{"compound": "elementary step SiI2N(CH3)2* + * → SiIN(CH3)2* + I* on tetragonal WSi2(112) with Si termination", "method": "rev-vdW-DF2", "length of the breaking Si-I bond in the transition state [Å]": 2.70, "imaginary frequency of the transition state (magnitude, rigid slab) [1/cm]": 9, "net QTAIM charge on the adsorbate in the transition state [e]": -0.46, "zero-point energy correction to the forward activation energy [eV]": -0.01}
{"compound": "splitting of surface-bound SiI into adsorbed iodine and silicon atoms on Si-terminated tetragonal MoSi2(112)", "method": "rev-vdW-DF2", "length of the breaking Si-I bond in the transition state [Å]": 2.60, "imaginary frequency of the transition state (magnitude, rigid slab) [1/cm]": 27, "net QTAIM charge on the adsorbate in the transition state [e]": -0.15, "zero-point energy correction to the forward activation energy [eV]": 0.00}